Compound	Symmetry	System	Theory	E_surf [J m-2]
NiNb2O6	Pbcn	(100) surface, ending in half a plane of Ni over O	r²SCAN+U	1.3